DFT results

## KNa2Li(SO4)2 (P3)
r2SCAN results
calculated E_g (direct): 6.39 eV

## tricalcium disilicate (Ca3Si2O7) (P2_1/c)
r2SCAN results
mass density: 2.98 g/cc
decomposition energy (negative if stable): 5 meV/atom
atomisation energy per atom: 6.26 eV per atom
measured: density = 2.99 g/cm³ (rankinite, from X-ray cell)

## LiCu2VO4 (P-42m)
r2SCAN results
average volume per atom: 11 Å³ per atom

## MgGaCl3 (R3c)
r²SCAN+rVV10 results
heat of formation: -1.6 eV per atom

## Li4MgSi2 (R3m)
r2SCAN results
net spin moment: 0.0 μB/atom

## Rb2AsP2 (Fmmm)
r2SCAN results
heat of formation: -0.5 eV per atom

## HgXe3 (P6_3/mmc)
DD-r²SCANH with spin-orbit coupling results
energy by which the lowest direct gap exceeds the band gap with the DD-r2SCANH functional: 0.06 eV

## AcBiO2Se (Cm), non-spin-polarized
r2SCAN results
heat of formation: -2.2 eV per atom

## TcRh5 (P-6m2)
r2SCAN results
calculated band gap E_g: 0.0 eV

## Mg3Sn (I4/mmm)
PBE results
mass density: 3.48 g/cc
decomposition energy (negative if stable): 24 meV/atom
atomisation energy per atom: 2.04 eV per atom
N(E_F): 0.38 per eV per atom

## LaNiAs (P-6m2)
r2SCAN results
average volume per atom: 21 Å³ per atom

## Mg2PtZn (Fm-3m)
r²SCAN+rVV10, for the best-conducting or the mean polarisation results
lowest plasmon excitation energy (polarization-averaged or polarized along the best-conducting direction): 14.32 eV